formula, system, method, remark, result
unpassivated (110) face of rutile-structured TiO₂, "ordered monolayer of the phosphonic acid C4H11O3P (R-PO(OH)2 → RPO3H* + H*, R = butyl, H* on a surface anion)", rev-vdW-DF2, "not checked against measurements; sensitive to the slab's thickness; a small difference, which magnifies errors; at one density or more, protons moved, so the layer isn't quite the equation's product", differential reaction energy per molecule from 2.61 to 3.49 molecules/nm² (negative = favorable) -1.8 eV
pristine (111) facet of Ni, "ordered monolayer of the alkyne C10H18 (R-C≡CH → RCC* + ½ H2, R = octyl)", rev-vdW-DF2, "not checked against measurements; a small difference, which magnifies errors", differential reaction energy per molecule from 3.85 to 4.81 molecules/nm² (negative = favorable) -2.4 eV; differential reaction energy per molecule from 4.81 to 5.50 molecules/nm² (negative = favorable) -2.0 eV
bare RuO2(110), "ordered monolayer of the alcohol C4H10O (R-OH → RO* + H*, R = butyl, H* on a surface anion)", BEEF-vdW on rev-vdW-DF2 geometries, "not checked against measurements; r2SCAN+rVV10's magnetism here may be an artefact; a small difference, which magnifies errors; at one density or more, protons moved, so the layer isn't quite the equation's product; at one density or more, without spin, though the layer may be magnetic", differential reaction energy per molecule from 3.40 to 5.10 molecules/nm² (negative = favorable) -0.8 eV
pristine (111) facet of Au, "ordered monolayer of the carboxylic acid C13H10O2 (R-COOH → RCOO* + ½ H2, R = biphenyl-4-yl)", rev-vdW-DF2, "not checked against measurements; without the herringbone reconstruction; a small difference, which magnifies errors", differential reaction energy per molecule from 3.43 to 3.92 molecules/nm² (negative = favorable) -0.4 eV; differential reaction energy per molecule from 3.92 to 4.58 molecules/nm² (negative = favorable) -1.2 eV
bare (100) surface of TiC, "ordered monolayer of the carboxylic acid C9H18O2 (R-COOH → RCOO* + ½ H2, R = octyl)", BEEF-vdW on rev-vdW-DF2 geometries, "not checked against measurements; a small difference, which magnifies errors", differential reaction energy per molecule from 3.57 to 4.29 molecules/nm² (negative = favorable) -1.5 eV; differential reaction energy per molecule from 4.29 to 5.36 molecules/nm² (negative = favorable) 0.0 eV
"bare tetragonal SrTiO3(001), TiO2-ended", "ordered monolayer of the alcohol C4H10O (R-OH → RO* + H*, R = butyl, H* on a surface anion)", optB88-vdW on rev-vdW-DF2 geometries, "not checked against measurements; a small difference, which magnifies errors; at one density or more, protons moved, so the layer isn't quite the equation's product", differential reaction energy per molecule from 3.30 to 4.95 molecules/nm² (negative = favorable) -1.5 eV
pristine (111) facet of Rh, "ordered monolayer of the thiol C6H6S (R-SH → RS* + ½ H2, R = phenyl)", rev-vdW-DF2, "not checked against measurements; a small difference, which magnifies errors; at one density or more, a ring has leant over, and binds through its carbons", differential reaction energy per molecule from 3.22 to 4.02 molecules/nm² (negative = favorable) -1.5 eV; differential reaction energy per molecule from 4.02 to 4.60 molecules/nm² (negative = favorable) -1.2 eV
clean β-Ga₂O₃(010), "ordered monolayer of the amine C4H11N (R-NH2 → RNH2*, R = butyl)", BEEF-vdW on rev-vdW-DF2 geometries, "not checked against measurements; the uncoated surface has a lower, rebuilt form; a small difference, which magnifies errors; at one density or more, includes a rearrangement of the surface", differential reaction energy per molecule from 1.46 to 2.91 molecules/nm² (negative = favorable) -1.4 eV; differential reaction energy per molecule from 2.91 to 4.37 molecules/nm² (negative = favorable) -1.1 eV
uncoated wurtzite-phase ZnO (101̄0), "ordered monolayer of the amine C12H27N (R-NH2 → RNH2*, R = dodecyl)", BEEF-vdW on rev-vdW-DF2 geometries, "not checked against measurements; a small difference, which magnifies errors", differential reaction energy per molecule from 2.98 to 3.98 molecules/nm² (negative = favorable) -1.4 eV; differential reaction energy per molecule from 3.98 to 4.47 molecules/nm² (negative = favorable) -0.9 eV
pristine (0001) facet of Ti, "ordered monolayer of the thiol C12H26S (R-SH → RS* + ½ H2, R = dodecyl)", r2SCAN+rVV10 on rev-vdW-DF2 geometries, "not checked against measurements; r2SCAN+rVV10's magnetism here may be an artefact; a small difference, which magnifies errors; at one density or more, without spin, though the layer may be magnetic", differential reaction energy per molecule from 3.85 to 4.49 molecules/nm² (negative = favorable) -3.2 eV; differential reaction energy per molecule from 4.49 to 5.39 molecules/nm² (negative = favorable) -4.2 eV
"bare CoSi2(111), ending in a Si-Co-Si trilayer", "ordered monolayer of the phosphonic acid C18H39O3P (R-PO(OH)2 → RPO3H* + ½ H2, R = octadecyl)", BEEF-vdW on rev-vdW-DF2 geometries, "not checked against measurements; a small difference, which magnifies errors; at one density or more, a proton has passed between the heads, so the equation gives their average form; at one density or more, includes a rearrangement of the surface", differential reaction energy per molecule from 3.28 to 4.10 molecules/nm² (negative = favorable) -3.1 eV
bare (110) surface of RuAl, "ordered monolayer of the phosphonic acid C12H11O3P (R-PO(OH)2 → RPO3H* + ½ H2, R = biphenyl-4-yl)", rev-vdW-DF2, "not checked against measurements; r2SCAN+rVV10's magnetism here may be an artefact; a small difference, which magnifies errors", differential reaction energy per molecule from 3.19 to 3.99 molecules/nm² (negative = favorable) -2.5 eV
unpassivated (110) face of rutile-structured SnO₂, "ordered monolayer of the carboxylic acid C13H23F3O2 (R-COOH → RCOO* + H*, R = 12,12,12-trifluorododecyl, H* on a surface anion)", optB88-vdW on rev-vdW-DF2 geometries, "not checked against measurements; sensitive to the slab's thickness; a small difference, which magnifies errors", differential reaction energy per molecule from 2.33 to 3.11 molecules/nm² (negative = favorable) -3.3 eV
clean (001) surface of monoclinic WO₃, "ordered monolayer of the thiol C11H25NS (R-SH → RS* + H*, R = 11-aminoundecyl, H* on a surface anion)", BEEF-vdW on rev-vdW-DF2 geometries, "not checked against measurements; a small difference, which magnifies errors; at one density or more, protons moved, so the layer isn't quite the equation's product", differential reaction energy per molecule from 1.84 to 3.69 molecules/nm² (negative = favorable) -1.3 eV
pristine (111) facet of Al, "ordered monolayer of the sulfonic acid C12H26O3S (R-SO3H → RSO3* + ½ H2, R = dodecyl)", rev-vdW-DF2, "not checked against measurements; a thicker slab binds a little more weakly; a small difference, which magnifies errors", differential reaction energy per molecule from 3.63 to 4.15 molecules/nm² (negative = favorable) -2.8 eV; differential reaction energy per molecule from 4.15 to 4.84 molecules/nm² (negative = favorable) -2.2 eV
unpassivated (110) face of rutile-structured GeO₂, "ordered monolayer of the phosphonic acid C8H19O3P (R-PO(OH)2 → RPO3H* + H*, R = octyl, H* on a surface anion)", rev-vdW-DF2, "not checked against measurements; sensitive to the slab's thickness; a small difference, which magnifies errors; at one density or more, a proton has passed between the heads, so the equation gives their average form", differential reaction energy per molecule from 2.80 to 3.74 molecules/nm² (negative = favorable) -1.7 eV
"4H-SiC(0001), with one OH on each top Si atom", "ordered monolayer of the silanetriol C10H7F17O3Si (O-H* + R-Si(OH)3 → O-Si(OH)2R* + H2O, R = 1H,1H,2H,2H-perfluorodecyl)", BEEF-vdW on rev-vdW-DF2 geometries, "not checked against measurements; on the hexagonally stacked one of this polytype's two terraces; the silanes aren't cross-linked; a small difference, which magnifies errors; at one density or more, the reference surface relaxed to a lower form", differential reaction energy per molecule from 2.44 to 3.05 molecules/nm² (negative = favorable) -0.8 eV; differential reaction energy per molecule from 3.05 to 3.49 molecules/nm² (negative = favorable) 0.2 eV
H–Ge(111) (one H on each surface Ge), "ordered monolayer of the alkene C12H7F17 (Ge-H* + R-CH=CH2 → Ge-CH2CH2R*, R = 1H,1H,2H,2H-perfluorodecyl)", r2SCAN+rVV10 on rev-vdW-DF2 geometries, "not checked against measurements; a small difference, which magnifies errors", differential reaction energy per molecule from 2.41 to 2.89 molecules/nm² (negative = favorable) -3.1 eV; differential reaction energy per molecule from 2.89 to 3.61 molecules/nm² (negative = favorable) -2.2 eV
pristine (110) facet of Ta, "ordered monolayer of the phosphonic acid C18H39O3P (R-PO(OH)2 → RPO3* + H2, R = octadecyl)", r2SCAN+rVV10 on rev-vdW-DF2 geometries, "not checked against measurements; a small difference, which magnifies errors", differential reaction energy per molecule from 3.72 to 4.35 molecules/nm² (negative = favorable) -2.8 eV; differential reaction energy per molecule from 4.35 to 5.21 molecules/nm² (negative = favorable) -5.0 eV
bare (100) surface of TiN, "ordered monolayer of the phosphonic acid C11H26NO3P (R-PO(OH)2 → RPO3H* + ½ H2, R = 11-aminoundecyl)", r2SCAN+rVV10 on rev-vdW-DF2 geometries, "not checked against measurements; a small difference, which magnifies errors", differential reaction energy per molecule from 3.20 to 3.74 molecules/nm² (negative = favorable) -5.0 eV; differential reaction energy per molecule from 3.74 to 4.48 molecules/nm² (negative = favorable) -4.7 eV
clean (1̄11) surface of monoclinic ZrO₂, "ordered monolayer of the sulfonic acid C6H6O3S (R-SO3H → RSO3* + H*, R = phenyl, H* on a surface anion)", optB88-vdW on rev-vdW-DF2 geometries, "not checked against measurements; a small difference, which magnifies errors", differential reaction energy per molecule from 2.25 to 4.51 molecules/nm² (negative = favorable) -1.9 eV
pristine (0001) facet of Re, "ordered monolayer of the thiol C10H5F17S (R-SH → RS* + ½ H2, R = 1H,1H,2H,2H-perfluorodecyl)", rev-vdW-DF2, "not checked against measurements; a small difference, which magnifies errors", differential reaction energy per molecule from 2.54 to 3.05 molecules/nm² (negative = favorable) -3.2 eV; differential reaction energy per molecule from 3.05 to 3.81 molecules/nm² (negative = favorable) -2.4 eV
"hydroxylated monoclinic-phase HfO₂ (001), bridging OH density 7.6 per nm²", "ordered monolayer of the silanetriol C10H7F17O3Si (O-H* + R-Si(OH)3 → O-Si(OH)2R* + H2O, R = 1H,1H,2H,2H-perfluorodecyl)", r2SCAN+rVV10 on rev-vdW-DF2 geometries, "not checked against measurements; the silanes aren't cross-linked; a small difference, which magnifies errors", differential reaction energy per molecule from 2.53 to 3.79 molecules/nm² (negative = favorable) -2.6 eV
pristine (0001) facet of Co, "ordered monolayer of the alkyne C20H38 (R-C≡CH → RCC* + ½ H2, R = octadecyl)", r2SCAN+rVV10 on rev-vdW-DF2 geometries, "not checked against measurements; a small difference, which magnifies errors", differential reaction energy per molecule from 3.81 to 4.76 molecules/nm² (negative = favorable) -3.3 eV; differential reaction energy per molecule from 4.76 to 5.44 molecules/nm² (negative = favorable) -2.2 eV
"bare WC(0001), ending in W", "ordered monolayer of the carboxylic acid C11H5F17O2 (R-COOH → RCOO* + ½ H2, R = 1H,1H,2H,2H-perfluorodecyl)", BEEF-vdW on rev-vdW-DF2 geometries, "not checked against measurements; a small difference, which magnifies errors; at one density or more, a carboxylate has bent over, and binds through its carbon too", differential reaction energy per molecule from 2.28 to 2.73 molecules/nm² (negative = favorable) -2.7 eV; differential reaction energy per molecule from 2.73 to 3.42 molecules/nm² (negative = favorable) -2.5 eV
bare Pt(111), "ordered monolayer of the alkyne C8H6 (R-C≡CH → RCC* + ½ H2, R = phenyl)", r2SCAN+rVV10 on rev-vdW-DF2 geometries, "not checked against measurements; a small difference, which magnifies errors; at one density or more, includes a rearrangement of the surface", differential reaction energy per molecule from 4.28 to 5.00 molecules/nm² (negative = favorable) -2.3 eV
adsorbate-free hexagonal-phase La₂O₃(0001), "ordered monolayer of the thiol C6H6S (R-SH → RS* + H*, R = phenyl, H* on a surface anion)", optB88-vdW on rev-vdW-DF2 geometries, "not checked against measurements; a small difference, which magnifies errors; at one density or more, includes a rearrangement of the surface", differential reaction energy per molecule from 2.99 to 3.74 molecules/nm² (negative = favorable) -2.8 eV; differential reaction energy per molecule from 3.74 to 4.99 molecules/nm² (negative = favorable) -0.1 eV
"bare θ-TaN(0001), Ta termination", "ordered monolayer of the thiol C8H18S (R-SH → RS* + ½ H2, R = octyl)", optB88-vdW on rev-vdW-DF2 geometries, "not checked against measurements; the uncoated surface has a lower, rebuilt form; a small difference, which magnifies errors", differential reaction energy per molecule from 3.84 to 4.48 molecules/nm² (negative = favorable) -4.2 eV; differential reaction energy per molecule from 4.48 to 5.38 molecules/nm² (negative = favorable) -2.1 eV
bare (101̄0) surface of GaN, "ordered monolayer of the sulfonic acid C4H10O3S (R-SO3H → RSO3* + H*, R = butyl, H* on a surface anion)", optB88-vdW on rev-vdW-DF2 geometries, "not checked against measurements; a small difference, which magnifies errors", differential reaction energy per molecule from 2.43 to 3.04 molecules/nm² (negative = favorable) -4.8 eV; differential reaction energy per molecule from 3.04 to 4.06 molecules/nm² (negative = favorable) -2.8 eV
bare Ag(111), "ordered monolayer of the sulfonic acid C6H6O3S (R-SO3H → RSO3* + ½ H2, R = phenyl)", optB88-vdW on rev-vdW-DF2 geometries, "not checked against measurements; a small difference, which magnifies errors", differential reaction energy per molecule from 3.47 to 3.97 molecules/nm² (negative = favorable) -2.2 eV; differential reaction energy per molecule from 3.97 to 4.63 molecules/nm² (negative = favorable) -2.2 eV
bare AlN(10-10), "ordered monolayer of C6H6O (R-OH → RO* + H*, R = phenyl, H* on a surface anion)", optB88-vdW on rev-vdW-DF2 geometries, "not checked against measurements; a small difference, which magnifies errors", differential reaction energy per molecule from 2.59 to 3.24 molecules/nm² (negative = favorable) -4.2 eV; differential reaction energy per molecule from 3.24 to 4.32 molecules/nm² (negative = favorable) -2.5 eV
"H-terminated diamond(111), with one H on each top C atom", "ordered monolayer of the alkyne C6H10 (C-H* + R-C≡CH → C-CH=CHR*, R = butyl)", BEEF-vdW on rev-vdW-DF2 geometries, "not checked against measurements; a small difference, which magnifies errors", differential reaction energy per molecule from 3.65 to 4.56 molecules/nm² (negative = favorable) -1.3 eV; differential reaction energy per molecule from 4.56 to 5.21 molecules/nm² (negative = favorable) -0.7 eV